Simulation summary

We ran HISS on the (010) surface of Ca2HfPbO6 [P21/c] (5.8 Å film) (remark: doubtful: it includes the strain energy of another functional's geometry) and found that its surface energy σ is 1.22 J/m2.

We ran DFT (r2SCAN) on a neutral Y antisite on the Sc site (Y_Sc) (site 2 of 2) in YSc3Al2N6 [C2/m, monoclinic] (supercell of 36 atoms) and found that its average displacement of first-nearest-neighbor atoms away from the defect site is 0.083 angstrom and its largest displacement magnitude among host-lattice atoms is 0.112 angstrom.

When Mn4Co3Ni(1 0 0) [I4/mmm, tetragonal] (4.0 Å thick film) is calculated with DFT (r2SCAN), the calculated VBM–CBM gap is 0.00 eV.

We ran AM05 on a Mn atom occupying an Ir lattice site (Mn_Ir) in TiIrCoAl [F-43m, cubic] (1 out of 8) (remark: doubtful: it includes the strain energy of another functional's geometry) and found that its substitution energy is 1.01 eV.

We ran DFT-PBEsol on ZnInAsSe(11-20) [R3m, rhombohedral] (8.3 Å thick film) and found that its calculated VBM–CBM gap is 1.27 eV.

When a neutral vacant In site (Va_In) (site 1 of 3) in In3Al2N3As2 [Cm, monoclinic] (supercell of 30 atoms) is calculated with DFT-PBEsol, the D(E) averaged from about 0.4 eV below to about 0.4 eV above E_F is 0.217 states/eV per atom.

When a Mo atom occupying an Ag lattice site (Mo_Ag) in chalcopyrite silver aluminium sulfide [I-42d, tetragonal] (1 out of 8) is calculated with r²SCAN+rVV10, the total magnetic moment per cell is 5 μ_B and the largest local magnetic moment (spin contribution) is 3.264 μ_B.

We ran hybrid DFT (HSE06) on PbSnSSe(0 1 0) [Cm, monoclinic] (4.2 Å thick film) and found that its E_vac − E_VBM is 5.60 eV.